crystal & space group & theory & heat of formation [eV/atom] \\
\hline
Hg3PI3 & Pm, monoclinic & r²SCAN & -0.3 \\